- MoTi (Cmmm), +3.38% shear strain between [100] and [010]: r2SCAN meta-GGA density of states within about 0.2 eV of the Fermi energy 1.114 states/eV per atom, avg. Fermi velocity vF 4.587 10⁵ m/s, energy difference ΔE with respect to the unstrained lattice 2.897 meV/atom, σ_shear 1.715 GPa